Simulation summary

Task: estimate the DFT (r2SCAN) result for Mo3Ti (P4/mmm).
Answer: V/N 16 Å3/atom

Q: What does PET-OMat-S (machine-learned potential) give for FeCa2O2F2 (I4/mmm)?
A: The bulk modulus is 88 GPa.

Q: What does DFT (r2SCAN) give for TiSi2C3 (P3m1)?
A: The formation energy per atom is -0.3 eV atom⁻¹.

Q: What does HISS+SOC give for Ga2Cd3 (P-3m1) (same cell size and shape as Ag3Ga2) (remark: doubtful)?
A: The density of states within about 0.2 eV of the Fermi energy is 0.314 states/eV per atom.